Computed values

low-density amorphous structure of InGaZnO4 at 5.24 grams per cubic centimetre, O atom (of those within 4 Å) whose 1s level changes most at interstitial H (charge -1)
functional: r²SCAN ΔSCF
remark: not checked against measurements; a learned potential made the glass; without the cell's charged background, about 0.2 eV higher per unit of positive charge; some sites aren't minima in HSE06; some sites include a lasting rearrangement of the glass; most sites probably have a lower form
O 1s XPS binding-energy shift from the element's average in the defect-free film (mean over the 4 sites with a bonding environment of 1 In, 1 Ga and 1 Zn): -0.43 eV
O 1s XPS binding-energy shift from the element's average in the defect-free film (mean over the 3 sites with a bonding environment of 1 In, 1 Ga and 2 Zn): -0.29 eV